Hg4CdS5 (space group R3m) / DFT-PBEsol / bulk modulus 61 GPa
Pd2Co5NiGe4 (space group Fmm2) / DFT (r2SCAN) / net magnetic moment 0.43 μB/atom
B19 TiAu, (100)-plane biaxial strain: -1% / DFT (LDA) (remark: doubtful) / energy relative to the unstrained cell 3.535 meV/atom / mean in-plane stress, positive in tension -3.154 GPa
NbRuP (space group F-43m) / OFR2 / hole mass (harmonic mean over directions) 0.615 m_e